When oxygen vacancy near the GeO2/Ge(111) interface (3.0 Å into the amorphous GeO2 from interface 1, at a site bonded to 2 Ge) is calculated with HSE06 (remark: one site in one model; a metastable level; not converged with the cell's size; this method missed its lab check; includes rebonding), the mass-weighted atomic displacement on charge capture or emission, ΔQ (+2/+1) is 16.2 amu^½ Å.